Simulation summary

Compound; Symmetry; Method; Calculated band gap [eV]
Ga2TeSe2; I4_1md; HSE06 hybrid DFT; 2.40
AuCrSe2; R3m; HSE06 hybrid DFT; 0.96
CuGePS; R3m; r2SCAN+rVV10; 0.00
CdSnSbP; Cc; HSE06 hybrid DFT; 0.54